Simulation summary

orthorhombic HfAgTmS4 [#74]
functional: r2SCAN
electron effective mass me* along the b direction: 0.34 m_0
effective electron mass in the a direction: 0.35 m_0
electron effective mass along c: 0.78 m_0

BaPrTcN4 [P21/m]
functional: r2SCAN
electron effective mass me* along the b direction: 0.87 m_0
electron effective mass at 5° from the c axis: 1.2 m_0
electron mass in a direction 5° away from the perpendicular to the b–c plane: 5.7 m_0

FrAuS [Cmcm]
functional: r2SCAN+rVV10
electron effective mass along c: 0.28 m_0
electron effective mass me* along the b direction: 0.44 m_0
effective electron mass in the a direction: 1.2 m_0

orthorhombic SnAcCaN3 [#59]
functional: r2SCAN
effective electron mass in the a direction: 0.16 m_0
electron effective mass me* along the b direction: 0.26 m_0
electron effective mass along c: 0.70 m_0

RbCdIrCl6 [P312]
functional: r2SCAN+rVV10
me* in the ab plane: 7.2 m_0
electron effective mass along c: 3.7 m_0

monoclinic Ag2NpO10P2 [#12]
functional: r2SCAN
electron effective mass me* along the b direction: 4.8 m_0
electron effective mass at 2° from the c axis: 7.5 m_0
electron mass in a direction 2° away from the perpendicular to the b–c plane: 33 m_0

Rb2Ni2CoS4 [Fmmm]
functional: r2SCAN
effective electron mass in the a direction: 0.83 m_0
electron effective mass along c: 1.8 m_0
electron effective mass me* along the b direction: 2.4 m_0

tetragonal TaK2CsTe4 [#121]
functional: r2SCAN+rVV10
me* in the ab plane: 1.1 m_0
electron effective mass along c: 0.61 m_0

BaCd2(PO4)2 [R-3]
functional: r2SCAN
me* in the ab plane: 0.45 m_0
electron effective mass along c: 0.67 m_0

monoclinic C12H10CdN2O8 [#13]
functional: r2SCAN+rVV10
electron effective mass along c: 1.6 m_0
electron effective mass me* along the b direction: 3.9 m_0

monoclinic Ga2Na2Te3S [#5]
functional: r2SCAN+rVV10
electron effective mass at 20° from the c axis: 0.24 m_0
electron effective mass me* along the b direction: 0.29 m_0
electron mass in a direction 20° away from the perpendicular to the b–c plane: 0.30 m_0

TlInGa2I4 [P2/m]
functional: r2SCAN+rVV10
electron mass 5° off the ab-plane normal: 0.28 m_0
electron effective mass perpendicular to that direction: 0.31 m_0